At the rev-vdW-DF2 level, a substitutional Co impurity at a lattice site 1.8 Å beneath the (100) surface of Ir (remark: the real surface reconstructs, unlike this one; its moment differs between functionals, so its structure may too) shows a change in the slab's magnetic moment of 1.3 μB.